We ran PET-OMat-S (machine-learned potential) on trigonal ZrSiC2 (#156) and found that its energy of formation is -0.05 eV per atom. When hexagonal Ti-Pb compound Ti3Pb (#194) ((0001) in-plane biaxial strain of +1.2%) is calculated with r²SCAN, the strain normal to the (0001) plane is -0.828 %.